Computed values

- Cu2CaO3 (space group Pmmn): LDA DOS within ~0.4 eV of E_F 0.286 states/eV per atom
- PI5 (space group P4/nmm), at 4 GPa: r2SCAN+D4 (remark: doubtful) DOS within ~0.4 eV of E_F 0.544 states/eV per atom